DFT results

Task: estimate the r2SCAN result for W at the Σ27(115)[1-10] STGB in fcc Cu (solute on the Cu site 2.0 Å away from the interface plane, boundary area of 1.00 nm² per solute atom) (remark: this method missed its lab check).
Answer: segregation energy from a substitutional site in bulk Cu (negative if bound) -0.09 eV

Task: estimate the ωB97M-V//r2SCAN+rVV10 result for the reaction O-H* + O-ZrBr3* → (O)2ZrBr2* + HBr (later ligand exchange; following O-H* + ZrBr4 → O-ZrBr3* + HBr; the grafted Zr is bonded to two O and one OH of the surface) on hydroxylated monoclinic ZrO2(-111) surface with a bridging OH density of 4.5 nm⁻² (surface supercell of 1.33 nm²) (remark: not checked against measurements; may be largely strain; the initial surface has a lower form).
Answer: reaction energy (to the separated products) 2.05 eV and reaction energy (to the adsorbed products, before desorption) 1.45 eV

Q: What does r2SCAN give for diffusion of Li along the fcc Rh Σ5 (210)[001] symmetric tilt GB (remark: this method missed its lab check)?
A: The segregation energy from its most stable site in bulk Rh (negative if bound) is -0.21 eV.

Task: estimate the r2SCAN result for Ga_Si–Ga_Si in 4H-SiC (lowest-energy configuration for each charge state) (remark: not checked against measurements).
Answer: relaxation volume (charge -1, Fermi level at the valence band top) 8.5 Å³, relaxation volume (charge -1, Fermi level at the conduction band bottom) 8.1 Å³, slope of the formation energy with tensile biaxial strain in the (001) plane (charge -1, Fermi level at the valence band top) -146 meV/%, slope of the formation energy with tensile strain under uniaxial stress along [100] (charge -1, Fermi level at the valence band top, minimum over orientations) -90 meV/% and slope of the formation energy with tensile strain under uniaxial stress along [100] (charge -1, Fermi level at the valence band top, maximum over orientations) 5 meV/%

Task: estimate the r2SCAN+rVV10 result for the reaction Br* + H* → HBr(g) (recombinative desorption) at the two atoms of one dimer (C-Br and C-H) on otherwise H-covered diamond(001)-2×1 (1.01 nm² cell) (remark: the surface rearranged as it relaxed).
Answer: zero-point correction to the reaction energy (to the separated products) -0.19 eV

Task: estimate the r2SCAN result for an In atom (bonded to 5 O and 1 H; to 6 O without the defect; 2.29 Å from the defect) at interstitial H (charge -1; as H on metal; nearest metals In at 1.8 Å, In at 2.3 Å, In at 2.7 Å, In at 3.0 Å and Ga at 3.2 Å) in non-crystalline In–Ga–Zn oxide with [In]:[Ga]:[Zn] = 3:1:1 (remark: not checked against measurements; a learned potential made the glass; usually not the lowest form at this charge; without the cell's charged background, about 0.2 eV higher per unit of positive charge; with the core hole its sign may differ).
Answer: initial-state In 1s binding-energy shift (relative to its element's mean in the defect-free film) 0.29 eV and initial-state In 1s binding-energy shift (relative to the same atom without the defect) -0.10 eV

Q: What does r2SCAN+rVV10 give for a C atom (in CH2Zn; bonded to 2 H and Zn) of the adsorbed product of the step O-ZnMe* + H → O-Zn(CH2)* + H2 (earlier: ZnMe2 binds at O-H and loses Me as CH4) on α-cristobalite SiO2(101) surface with 4.9 single silanol groups per nm² (θ = 0.61 nm⁻²) (remark: the product may have lower forms)?
A: The bond length C-H is 1.09 Å, the bond length C-Zn is 1.87 Å and the height above the adsorbate-free surface's top heavy atom is 2.4 Å.

Q: What does HSE06 give for Be_Dy in cubic Dy2O3 (Wyckoff 8a site, 6-fold coordinated by O, mean neighbour distance 2.28 Å) (remark: this charge state isn't settled)?
A: The distance from the Be atom to its nearest neighbour, O (charge +3) is 1.62 Å, the displacement of the Be atom from the lattice site (charge +3) is 0.90 Å, the distance from the Be atom to its nearest neighbour, O (charge +1) is 1.70 Å, the displacement of the Be atom from the lattice site (charge +1) is 0.70 Å, the distance from the Be atom to its nearest neighbour, O (charge -1) is 1.59 Å and the displacement of the Be atom from the lattice site (charge -1) is 1.02 Å.

Q: What does HSE06 give for Hf_Al–Zn_Al in α-Al2O3 in R-3c (charge -1, spin 1/2, about C1 symmetry, nucleus: O with 3 Al at 1.81 to 1.94 Å and 1 Hf at 2.08 Å, 2.08 Å from the atom with the most spin)?
A: The principal ¹⁷O hyperfine value (smallest in size) is 8.64 MHz, the principal ¹⁷O hyperfine value (middle in size) is -9.15 MHz, the principal ¹⁷O hyperfine value (largest in size) is 9.81 MHz and the core-polarization part of the isotropic ¹⁷O hyperfine coupling is 2.88 MHz.

Task: estimate the HSE06 on r2SCAN geometries result for an O atom (bonded to 2 Ga and 1 Zn; 2.96 Å from the defect) at an O vacancy (charge 0; the missing O was bonded to 2 Ga and 1 Zn; nearest metals Ga at 1.5 Å, Ga at 1.5 Å, Zn at 2.1 Å, Zn at 3.0 Å and Zn at 3.4 Å) in amorphous Ga-Zn mixed oxide with a molar Ga-to-Zn ratio of 1:5 (remark: such values missed their lab check; a learned potential made the glass).
Answer: quadrupole coupling C_Q of ¹⁷O 3.65 MHz

Task: estimate the HSE06 result for an O-vacancy defect near the HfO2(100) (orthorhombic)/SiO2 (amorphous) interface (0.4 Å on the HfO2 (orthorhombic) side of interface 2, site bonded to 2 hafnium atoms) (remark: one site in one model; a metastable level; this method missed its lab check; includes rebonding).
Answer: vertical level above valence band of orthorhombic HfO2 (charge +2 to +1) 5.86 eV, relaxation energy after the vertical transition (charge +2 to +1) 1.16 eV, vertical level above valence band of orthorhombic HfO2 (charge +1 to +2) 2.51 eV, relaxation energy after the vertical transition (charge +1 to +2) 2.19 eV and mass-weighted displacement ΔQ between the charge states (+2/+1) 15.2 amu^½ Å

Q: What does HSE06 give for Al_Zr–H_i in ordered Hf0.5Zr0.5O2 in Pc (polar orthorhombic phase, Hf and Zr in alternate (001) planes, charge -1, spin 1/2, about C1 symmetry, nucleus: Al with 6 O at 1.88 to 2.04 Å, part of the defect, 3.91 Å from the atom with the most spin) (remark: this charge is never the stable one; the isotropic part lacks core polarization)?
A: The principal ²⁷Al hyperfine value (smallest in size) is 0.64 MHz, the principal ²⁷Al hyperfine value (middle in size) is 0.95 MHz and the principal ²⁷Al hyperfine value (largest in size) is 1.73 MHz.

Q: What does HSE06 give for Ag_i in β-Si3N4 in P63/m (charge -2, spin 1/2, about Cs symmetry, nucleus: Si with 4 N at 1.80 to 1.92 Å and 1 Si at 2.37 Å, with the most spin, mean of 2 alike) (remark: this charge is never the stable one)?
A: The net spin on the atom (in its Voronoi cell) is 0.187 electrons, the net s spin on the atom (in its PAW sphere) is 0.017 electrons, the net p spin on the atom (in its PAW sphere) is 0.052 electrons and the net d spin on the atom (in its PAW sphere) is 0.027 electrons.

Task: estimate the LAK on r2SCAN geometries result for an O atom (bonded to 2 Ga and 1 Zn at 1.87 to 2.04 Å) in non-crystalline In–Ga–Zn oxide with [In]:[Ga]:[Zn] = 1:4:1 (defect-free quenched configuration #5) (remark: such values missed their lab check; a learned potential made the glass).
Answer: quadrupole coupling C_Q of ¹⁷O -3.22 MHz

Q: What does LAK on r2SCAN geometries give for an O atom (bonded to 2 In and 2 Zn; 2.36 Å from the defect) at interstitial H (charge -1; as a hydroxyl; nearest metals Zn at 2.3 Å, Zn at 2.4 Å, Ga at 2.6 Å, In at 2.6 Å and In at 3.0 Å) in non-crystalline In–Ga–Zn oxide with [In]:[Ga]:[Zn] = 1:3:2 (remark: such values missed their lab check; a learned potential made the glass; metals trap two of the electrons, and in HSE06 such forms are almost never as stable as charge +1)?
A: The quadrupole coupling C_Q of ¹⁷O is -1.65 MHz.

Task: estimate the LAK on r2SCAN geometries result for an O atom (bonded to 3 In and 1 Zn; 3.44 Å from the defect) at an O vacancy holding two H (charge +2; as one H on metal and a hydroxyl; the missing O was bonded to 3 In; nearest metals In at 2.1 Å, In at 2.1 Å, In at 2.2 Å, In at 3.0 Å and In at 3.5 Å) in non-crystalline In–Ga–Zn oxide with [In]:[Ga]:[Zn] = 4:1:1 (remark: such values missed their lab check; a learned potential made the glass; the structure isn't a minimum in HSE06).
Answer: quadrupole coupling C_Q of ¹⁷O -2.83 MHz